Computed values

Crystal; Space group; Case; Functional; Remark; Result
wurtzite GaN; P6_3mc; Ca_{Ga}-Mn_{Ga}, total spin moment of 4 μB in the -1 charge state and 5 μB in the -2 charge state; DD-r2SCAN; "the pair isn't bound at some charges; such values missed their lab check"; "photon energy of vertical emission on electron capture at charge -1, if radiative 0.34 eV; vertical photoionization energy for electron emission from charge state -2 1.80 eV; vertical optical emission energy, defect to valence band, charge -2 before capture 1.89 eV; vertical excitation energy from the VBM to the defect level, initial charge state -1 3.35 eV"
monoclinic ZrO2; -; As_{O} center, on O bonded to 4 Zr at 2.21 Å on average, magnetization 0 μB per cell at charge +3 and 1 μB per cell at charge +2, not the lowest-energy form at charge +2; HISS; "it has rearranged away from the named sites; one charge is never the lowest (negative U); the host also self-traps holes; such values missed their lab check"; vertical optical emission energy, defect to valence band, charge +2 before capture 4.09 eV
4H-SiC; P63mc; Mg on Si's site next to P on C's site, on the quasi-cubic site of C and the quasi-cubic site of Si, net spin 1 μB at charge 0 and 0 μB at charge -1; HSE06; such energies were too low in their lab check; "photon energy of vertical emission on electron capture at charge 0, if radiative 1.87 eV; vertical photoionization energy for electron emission from charge state -1 2.64 eV; vertical optical emission energy, defect to valence band, charge -1 before capture 0.51 eV; vertical excitation energy from the VBM to the defect level, initial charge state 0 1.27 eV"
HfZrO4; Pc; Cr_{Hf} center, total spin moment of 2 μB in the 0 charge state and 3 μB in the -1 charge state; HSE06; such energies were too low in their lab check; "photon energy of vertical emission on electron capture at charge 0, if radiative 2.60 eV; vertical photoionization energy for electron emission from charge state -1 5.11 eV"
beta-Ga2O3; C2/m; Na_{Ga} center, 6-fold O-coordinated Ga site, mean distance 2.00 Å, total magnetic moment 1 μB for q = -1 and 0 μB for q = -2; DD-r2SCAN; "the host also self-traps holes; such values missed their lab check"; "vertical optical emission energy, defect to valence band, charge -2 before capture 0.97 eV; vertical excitation energy from the VBM to the defect level, initial charge state -1 3.65 eV"
zinc-blende GaAs; F-43m; Si on As's site next to a vacancy of Ga, net spin 0 μB at charge -2 and 1 μB at charge -3; HISS; "the pair isn't bound at some charges; such values missed their lab check"; "photon energy of vertical emission on electron capture at charge -2, if radiative 0.18 eV; vertical photoionization energy for electron emission from charge state -3 0.56 eV; vertical optical emission energy, defect to valence band, charge -3 before capture 1.15 eV; vertical excitation energy from the VBM to the defect level, initial charge state -2 1.54 eV"
C; Fd-3m; As on C's site next to interstitial H, net spin 1 μB at charge +1 and 0 μB at charge 0, in a metastable form at charge 0; DD-r2SCAN; "the pair isn't bound at some charges; such values missed their lab check"; "photon energy of vertical emission on electron capture at charge +1, if radiative 2.38 eV; vertical photoionization energy for electron emission from charge state 0 2.89 eV; vertical optical emission energy, defect to valence band, charge 0 before capture 2.70 eV; vertical excitation energy from the VBM to the defect level, initial charge state +1 3.21 eV"
bixbyite In2O3; -; N_{O}-Vac_{O}, spin magnetic moments of 1 and 0 μB in charge states +2 and +1, respectively, metastable in charge state +1; DD-r2SCAN; "one charge is never the lowest (negative U); such values missed their lab check"; "photon energy of vertical emission on electron capture at charge +2, if radiative 0.62 eV; vertical photoionization energy for electron emission from charge state +1 2.75 eV"
α-quartz SiO2; P3_221; Sn_{Si}-Vac_{Si}, total spin moment of 0 μB in the 0 charge state and 1 μB in the -1 charge state; HSE06; "a lower electronic state was found; the same atoms are lower as another defect; such energies were too low in their lab check"; "photon energy of vertical emission on electron capture at charge 0, if radiative 1.72 eV; vertical photoionization energy for electron emission from charge state -1 7.35 eV; vertical optical emission energy, defect to valence band, charge -1 before capture 0.47 eV; vertical excitation energy from the VBM to the defect level, initial charge state 0 6.11 eV"
w-AlN; -; As_{N} center, total spin moment of 2 μB in the +2 charge state and 1 μB in the +1 charge state; r²SCAN; "the spin is unsure; such energies were too low in their lab check"; "photon energy of vertical emission on electron capture at charge +2, if radiative 4.12 eV; vertical excitation energy from the VBM to the defect level, initial charge state +2 0.78 eV"
monoclinic HfO2; -; Ti_{Hf}-Vac_{O}, on O bonded to 3 Hf at 2.08 Å on average, magnetization 2 μB per cell at charge 0 and 1 μB per cell at charge -1, not the lowest-energy form at charge -1; HSE06; "the host also self-traps holes; such energies were too low in their lab check"; "vertical optical emission energy, defect to valence band, charge -1 before capture 3.48 eV; vertical excitation energy from the VBM to the defect level, initial charge state 0 5.44 eV"
wurtzite ZnO; -; Au_{Zn} center, total spin moment of 1 μB in the 0 charge state and 0 μB in the -1 charge state; DD-r2SCAN; such values missed their lab check; "photon energy of vertical emission on electron capture at charge 0, if radiative 0.42 eV; vertical photoionization energy for electron emission from charge state -1 2.27 eV; vertical optical emission energy, defect to valence band, charge -1 before capture 1.08 eV; vertical excitation energy from the VBM to the defect level, initial charge state 0 2.93 eV"
diamond cubic Si; Fd-3m; Al_{Si}-C_{i}, spin magnetic moments of 0 and 1 μB in charge states +1 and 0, respectively, metastable in charge state +1; HSE06; "the same atoms are lower as another defect; one charge would lose its carrier to a band; such energies were too low in their lab check"; photon energy of vertical emission on electron capture at charge +1, if radiative 1.13 eV
bixbyite Y2O3; -; manganese substituting for yttrium, 6-fold O-coordinated Y site, mean distance 2.28 Å, total magnetic moment 3 μB for q = +1 and 4 μB for q = 0; r²SCAN; such energies were too low in their lab check; "photon energy of vertical emission on electron capture at charge +1, if radiative 1.36 eV; vertical photoionization energy for electron emission from charge state 0 4.29 eV"
alpha-Al2O3; -; Vac_{O}-Vac_{O}, total spin moment of 1 μB in the -1 charge state and 0 μB in the -2 charge state; DD-r2SCAN; such values missed their lab check; "photon energy of vertical emission on electron capture at charge -1, if radiative 0.16 eV; vertical photoionization energy for electron emission from charge state -2 2.61 eV; vertical optical emission energy, defect to valence band, charge -2 before capture 7.54 eV; vertical excitation energy from the VBM to the defect level, initial charge state -1 9.99 eV"